Computed values

According to rev-vdW-DF2, the reaction RuF4* → RuF3* + F* on Al-terminated RuAl(100) precovered with 5.6 CH3 per nm² (surface cell area 1.07 nm²) (remark: this method missed its lab check on clean surfaces' barriers; the layer rearranges into a higher form than its reference, and a lower one may exist) has an intrinsic activation energy of the surface step, from the adsorbed reactant of 0.70 eV, a transition-state energy relative to the separately adsorbed products of 1.97 eV and a difference in gas-referenced transition-state energy between the covered and clean surfaces (covered − clean) of 1.45 eV.
At the detailed balance with unit sticking on optB88-vdW//rev-vdW-DF2 level, CHCOH* on Ru(101̄1) (remark: the same calculation in rev-vdW-DF2 missed its lab check on binding energies) shows a log10 of the desorption rate constant in s⁻¹ at 200 °C of -22.7, a log10 of the desorption rate constant in s⁻¹ at 300 °C of -15.7 and a log10 of the desorption rate constant in s⁻¹ at 400 °C of -10.7.
According to optB88-vdW//rev-vdW-DF2, CCCHCHCHCC* dissociation into CHCHCC* and CHCC* on Mo(110) (remark: not checked against measurements) has a reaction energy E_rxn, non-interacting separate adsorbates of -0.07 eV.
According to r2SCAN, zinc- and silicon-codoped wurtzite GaN, with 8.33% and 8.33% of cation sites occupied, respectively (stress-free, Ga₄₀Zn₄Si₄N₄₈ SQS supercell, one configuration) (remark: not checked against measurements) has a longitudinal acoustic velocity along c (open circuit) of 8.17 km s⁻¹.